AlLuSi (#63) | r2SCAN + Boltzmann transport (remark: this method missed its lab check) | phonon-limited resistivity at 373 K (along a): 13.6 μΩ cm | phonon-limited resistivity at 373 K (along b): 33.6 μΩ cm | phonon-limited resistivity at 373 K (along c): 17.5 μΩ cm | phonon-limited resistivity at 373 K (averaged over directions): 18.7 μΩ cm
In4NiCa (#63) | PBEsol + Boltzmann transport (remark: the same calculation in r2SCAN missed its lab check) | phonon-limited resistivity at 373 K (along a): 11.8 μΩ cm | phonon-limited resistivity at 373 K (along b): 24.9 μΩ cm | phonon-limited resistivity at 373 K (along c): 18.2 μΩ cm | phonon-limited resistivity at 373 K (averaged over directions): 16.7 μΩ cm
Au3Hf (#59), a < b setting | r2SCAN + Boltzmann transport (remark: this method missed its lab check) | phonon-limited resistivity at 373 K (along a): 27.7 μΩ cm | phonon-limited resistivity at 373 K (along b): 18.3 μΩ cm | phonon-limited resistivity at 373 K (along c): 43.3 μΩ cm | phonon-limited resistivity at 373 K (averaged over directions): 26.4 μΩ cm